Simulation summary

r²SCAN+rVV10 with HSE06 band edges gives Fm-3m NaF(100) on Pm-3m CsPbF3(100) a valence band offset ΔE_v (positive if lower in CsPbF3) of -4.13 eV and a conduction band offset ΔE_c (positive if lower in CsPbF3) of 1.95 eV.